DFT results

fully oxygen-covered TiN(111), with the O adatoms extending the N sublattice and a third of them carrying H, N atom (in C12H35HfN4; bonded to 2 C and Hf) of reacted Hf(NEtMe)4 (turned into C12H35HfN4 (with H3 from the slab, on O)), surface concentration Γ = 0.62 nm⁻² by r2SCAN+rVV10 (remark: an idealized termination; other products may be lower) → d_N-C 1.45 Å, d_N-Hf 2.08 Å, z coordinate relative to the highest non-hydrogen atom of the slab without adsorbate 4.3 Å
hexagonal B2 Zr1 (space group P6/mmm, no. 191), substitutional Pt impurity at the Zr site by RPBE on r2SCAN geometries (remark: not checked against measurements; may not be converged with the cell's size) → dissolution energy of Pt with elemental bulk Pt and Zr as reference states 5.26 eV
bare wz-ZnO(10-10), band of the Hf-Cl stretch of Cl bonded to Hf (mixed with the antisymmetric Zn-O stretch of O bonded to Hf and three Zn; one mode per cell) at the reacting site after the step HfCl4 → HfCl3* + Cl*, supercell cross-section 1.3 nm² by r2SCAN+rVV10 (remark: the product may have lower forms) → bond length averaged over the stretching bonds 2.328 Å, Cartesian force constant of the bonded pair projected onto the bond axis 14.1 eV/Å²
β-Si3N4(0001) with 6.0 NH2/nm² and 6.0 NH/nm², band of the bend of NH bonded to two Si (mixed with the torsion of NH2 bonded to Si; the lower in wavenumber of 2 such; one mode per cell) at the reacting site after the step N-H* + HfCl4 → N-HfCl3* + HCl, supercell cross-section 1.5 nm² by rev-vdW-DF2 (remark: not checked against measurements; the product may have lower forms) → IR intensity per cell with the field normal to the surface 0.4 km/mol